Si7C3 (space group No. 160), +1.5% (0001) biaxial strain
functional: GGA-PBE
length of lattice vector c: 43.69 Å
D_calc: 2.805 g/cm³
mean nearest-neighbour distance: 1.993 Å
distance from carbon to the closest atom in its first coordination shell: 1.899 Å
distance from C to its farthest first-shell neighbor: 1.996 Å
ε_⊥ (normal to the (0001) plane): -0.908 %

Ag4VO4 (space group No. 82), +1% (100) biaxial strain
functional: GGA-PBEsol
length of lattice vector c: 4.285 Å
D_calc: 6.978 g/cm³
mean nearest-neighbour distance: 1.957 Å
distance from silver to the closest atom in its first coordination shell: 2.233 Å
distance from Ag to its farthest first-shell neighbor: 2.404 Å
ε_⊥ (normal to the (100) plane): -1.198 %